Os4FeGa5 [P4/mmm], biaxially strained by +1.6% in the (110) plane, cell otherwise fixed; PBEsol; density of states within about 0.2 eV of the Fermi level: 0.884 states/eV per atom; spin polarisation near the Fermi level: -19.82 %; largest spin moment on one atom: 1.532 μB; mean in-plane stress, positive in tension: 7.627 GPa